Task: estimate the DFT-PBEsol result for a (110)-oriented cubic V$_2$MoMn surface [Fm$\bar{3}$m] (6.2 Å film).
Answer: magnetic moment per atom 0.17 Bohr magnetons per atom